First-principles data

Task: estimate the HISS result for V_Si near the Al$_2$O$_3$/4H-SiC(0001) interface (Si-terminated (0001) 4H-SiC/Al$_2$O$_3$ interface 1, site 3.3 Å from it on the 4H-SiC side, bonded to 4 C) (remark: one site in one model; the same calculation in HSE06 missed its lab check).
Answer: transition level above valence band of 4H-SiC (-1/-2) 2.72 eV and transition level above valence band of 4H-SiC (-2/-3) 3.13 eV

Task: estimate the HISS result for C on Si's site near the interface of SiO2 on 4H-SiC(1-100) (0.3 Å into the amorphous SiO2 from interface 1, at a site bonded to 1 C + 3 O) (remark: one site in one model; includes a wider rearrangement of the stack; involves a charge that breaks a bond of the interface's own; the same calculation in HSE06 missed its lab check).
Answer: transition level above valence band of 4H-SiC (0/-2) 3.31 eV